{"compound": "Zr₅Zn", "space_group": "P6̄2m", "method": "PET-MAD-S 1.6 (machine-learned potential)", "lowest zone-centre optic mode frequency (negative when imaginary) [cm⁻¹]": 67.20}
{"compound": "magnesium metagermanate (MgGeO₃)", "space_group": "R32", "method": "rigid-ion Morse (force field)", "lowest zone-centre optic mode frequency (negative when imaginary) [cm⁻¹]": 188.4}